Compound	Space group	Case	Theory	Result
tetragonal Ra2MgF6	I4/mmm	-	PET-MAD-S 1.6 (machine-learned potential)	Hill shear modulus 24.88 GPa; modulus of elasticity (Hill average) 65.37 GPa; elastic stiffness constant C11 111.6 GPa; elastic stiffness constant C12 29.32 GPa; elastic stiffness constant C13 44.95 GPa; elastic stiffness constant C33 70.85 GPa
Na3LiWO5	P-1	(010) surface, 11.4 Å film	r2SCAN+D3(BJ)	CBM depth below vacuum 1.0 eV